compound & space group & theory & mean imaginary dielectric constant ε₂ due to interband transitions at wavelengths of 800 to 2500 nm \\
\hline
lanthanum tin sulfide (La4SnS3) & #139 & r²SCAN+rVV10 & 8.6 \\
Pd4Au3In intermetallic & #139 & DFT (r2SCAN) & 48 \\
RhIrPt intermetallic & #129 & DFT (r2SCAN) & 82 \\
Y3Ir4Sn4 intermetallic & #71 & DFT (r2SCAN) & 32 \\